First-principles data

compound & symmetry & theory & formation energy [eV per atom] \\
\hline
Sr2AuAg & P4/mmm, No. 123 & HSE & -0.4 \\